First-principles data

[r2SCAN] GaRuNiZr (space group F-43m): interband imaginary permittivity ε″ at 3 eV = 16, interband imaginary permittivity ε″ at 5 eV = 12
[r²SCAN+rVV10] CsRbWSe4 (space group P21/m): magnitude of the Rb quadrupole coupling constant = 8.16 MHz, highest ν_NQR(Rb) = 4.46 MHz, EFG Vzz (W) = -2.31 ×10²¹ V/m², η of the EFG at W = 0.94
[r²SCAN+rVV10] TbPmTl2Se4 (space group P2/m): electron density-of-states effective mass = 1.3 mₑ, NC (300 K) = 3.9e+19 cm⁻³, energy distance from the lowest conduction band to the next = 0.08 eV, effective mass of a hole (m*h) = 0.28 mₑ, hole DOS effective mass = 0.30 mₑ, effective density of states at the valence band edge at 300 K = 4e+18 cm⁻³
[r2SCAN] Rh14FeCr (space group P4/mmm): D(EF) = 1.12 per eV per atom
[r²SCAN+rVV10] NpCu3Rb2F12 (space group C2), Np-237 Mossbauer data: isomer shift (IS) at the Np site relative to NpAl2 = -3 mm/s
[r2SCAN] CaAg2(SeO3)2 (space group C2/m): EFG Vzz (Se) = -32.9 ×10²¹ V/m², η of the EFG at Se = 0.11
[r²SCAN+rVV10 shifted to the HSE06 gap] C4H12CuN2O6 (space group C2/c): refractive index (589 nm, 50° from c) = 1.54, index of refraction along b at a wavelength of 589 nm = 1.64, refractive index n at 28° from [100] (λ = 589 nm) = 1.66
[r2SCAN] CaZr2N3 (space group Immm): shear modulus μ = 51.7 GPa, Young's modulus = 139 GPa, Poisson ratio = 0.34, D_calc = 5.06 g/cm3, bulk modulus B = 140 GPa, universal elastic anisotropy index = 13
[r2SCAN] TmRh3B2 (space group P6/mmm): second-order elastic constant C11 = 407 GPa, second-order elastic constant C12 = 121 GPa, second-order elastic constant C13 = 173 GPa, second-order elastic constant C33 = 331 GPa, second-order elastic constant C44 = 110 GPa
[r2SCAN] In3Ni2La3 (space group P-62m): interband imaginary permittivity ε″ at 0.5 eV = 54, interband imaginary permittivity ε″ at 0.75 eV = 45, interband imaginary permittivity ε″ at 1 eV = 42, interband imaginary permittivity ε″ at 1.25 eV = 36, interband imaginary permittivity ε″ at 1.5 eV = 29, interband imaginary permittivity ε″ at 2 eV = 17
[r²SCAN+U] FeLaSrO4 (space group I4mm): lanthanum 5d occupation number per atom = 1.2, occupied La 5d band centre relative to the VBM = -2.75 eV, lanthanum 4f occupation number per atom = 0.2, occupied La 4f band centre relative to the VBM = -2.00 eV, iron 3d occupation number per atom = 5.7, occupied Fe 3d band centre relative to the VBM = -5.52 eV
[r2SCAN] CaTi2Pd9 (space group P4/mmm): volume = 15.5 A^3/atom
[HSE06] GaLaSr2O5 (space group Fmmm): calculated E_gap = 4.99 eV
[r2SCAN] La3O2N (space group Fddd): nitrogen 2p occupation number per atom = 3.9, band center ε_2p − EF of occupied N states = -3.06 eV
[r2SCAN] SnZrMg2 (space group P4/mmm): volume-normalised absorption cross-section of a small spherical particle in water over 400–700 nm = 16 μm²/μm³, volume-normalised absorption cross-section of a small spherical particle in water over 700–1350 nm = 6.4 μm²/μm³
[r2SCAN] Ga2La6C (space group P2_1/c): intraband plasma frequency = 1.58 eV, root-mean-square Fermi velocity = 1.89 ×10⁵ m/s, λ × ρ0 = 40.4 ×10⁻¹⁶ Ω m², ωp,min = 1.37 eV, ωp,max = 1.84 eV, figure of merit ρλ along the optimal transport axis = 31.6 ×10⁻¹⁶ Ω m²
[r2SCAN] MgNb5Rh6 (space group P2/m): average partial charge on magnesium by Bader partitioning = 1.58 e, average partial charge on niobium by Bader partitioning = 1.11 e, average partial charge on rhodium by Bader partitioning = -1.19 e
[r²SCAN+rVV10] Hg2LaRbBr8 (space group P-1): rubidium 4p occupation number per atom = 6.0, occupied Rb 4p band centre relative to the VBM = -9.35 eV, lanthanum 5d occupation number per atom = 1.6, lanthanum 4f occupation number per atom = 0.2, occupied La 4f band centre relative to the VBM = -0.95 eV, mercury 5d occupation number per atom = 9.9
[HSE06] RbIBr3 (space group Pmmn): calculated band gap in the presence of spin-orbit coupling = 0.00 eV
[r²SCAN+rVV10] HoSI (space group Pmmn): ΔHf = -2.08 eV per atom
[r2SCAN] YMg14Hf (space group Amm2): EFG Vzz (Hf) = -1.47 ×10²¹ V/m², η of the EFG at Hf = 0.76, magnitude of the Hf quadrupole coupling constant = 120 MHz, highest ν_NQR(Hf) = 24.1 MHz
[r²SCAN+rVV10] HNO3XeF2 (space group Pnma): volume = 13.9 A^3/atom
[r²SCAN+rVV10] PtIr3La8Te4 (space group R-3m): D(EF) = 0.79 per eV per atom
[r2SCAN] ZnRh3La2P4 (space group P-4m2): ΔHf = -1.12 eV per atom
[r²SCAN+U+rVV10] FeFrI3 (space group C2/c): EFG Vzz (Fr) = 6.22 ×10²¹ V/m², η of the EFG at Fr = 0.20, EFG Vzz (Fe) = 18.4 ×10²¹ V/m², η of the EFG at Fe = 0.14
[r²SCAN+rVV10] Bi2Sn3In2 (space group Pnnm): Bader volume averaged over In sites = 25.7 Å3, Bader volume averaged over Sn sites = 28.3 Å3, Bader volume averaged over Bi sites = 31.9 Å3
[r2SCAN] ordered RhIn0.5Al0.5 (space group P4/mmm): real dielectric function ε1(633 nm) = 0.08, imaginary relative permittivity (2nk) at 633 nm = 15
[r2SCAN] Mg4Ca3 (space group I4/mmm): real dielectric function ε1(633 nm) = -16, imaginary relative permittivity (2nk) at 633 nm = 12
[r2SCAN] ScGa7 (space group Fm-3m): real dielectric function ε1(633 nm) = -35, imaginary relative permittivity (2nk) at 633 nm = 26
[r2SCAN] CePd2Sn4 (space group Cmcm): volume = 23.0 A^3/atom
[r²SCAN+rVV10] Rb3HoY2Se6 (space group C2/m): first-neighbor distance r(Ho–Se) = 2.87 angstrom, first-neighbor distance r(Y–Se) = 2.88 angstrom, first-neighbor distance r(Rb–Se) = 3.40 angstrom
[r2SCAN] RuLaSi (space group P4/nmm): La 5d partial density of states at the Fermi level per eV per La atom = 1.20, La 4f partial density of states at the Fermi level per eV per La atom = 0.080, Ru 4d partial density of states at the Fermi level per eV per Ru atom = 0.45, Si 3p partial density of states at the Fermi level per eV per Si atom = 0.25